Q: What does MACE-MPA-0 (machine-learned potential) give for Mn3Co2NiSi6 (Cmmm)?
A: The lowest optical-branch frequency at the BZ center (negative for an imaginary mode) is -87.00 1/cm.

Q: What does rev-vdW-DF2 give for Pb4P2S5Te2 (R-3m)?
A: The volume per atom is 25.2 Å^3/atom.

Task: estimate the PET-MAD-S 1.6 (machine-learned potential) result for Nb6AlAs (Pm-3).
Answer: E_f -0.36 eV atom⁻¹

Q: What does PET-OMat-S (machine-learned potential) give for Cs2InBiBrCl5 (I4mm)?
A: The E_f is -1.55 eV atom⁻¹.

Q: What does revPBE give for ordered Mg0.75Zn0.25O (P4/mmm) (remark: doubtful: it includes the strain energy of another functional's geometry)?
A: The energy relative to the R-3m phase is -1.29 meV/atom.

Task: estimate the PET-MAD-S 1.6+D3(BJ) (machine-learned potential) result for GaAlN2 (R-3m).
Answer: lowest optical-branch frequency at the BZ center (negative for an imaginary mode) 203.5 1/cm

Q: What does PBE+D3(BJ) give for ordered InTe0.25Se0.25S0.5 (P3m1) ((0001) biaxial strain, ε = +3%)?
A: The E_strain is 10.46 meV/atom and the mean in-plane normal stress in the tension-positive convention is 1.796 GPa.

Q: What does PET-MAD-S 1.6 (machine-learned potential) give for CuZnS2 (P3m1) ((0001) biaxial strain, ε∥ = +3%, ε⊥ = 0)?
A: The E_strain is 16.75 meV/atom and the mean in-plane normal stress in the tension-positive convention is 4.536 GPa.